Simulation summary

Q: What does r²SCAN give for Al5N4As (Imm2, No. 44)?
A: The unit-cell edge length a is 3.195 angstrom, the unit-cell edge length b is 16.78 angstrom, the lattice constant c is 4.524 angstrom, the theoretical density is 3.640 g cm⁻³ and the avg. NN distance rNN is 1.948 angstrom.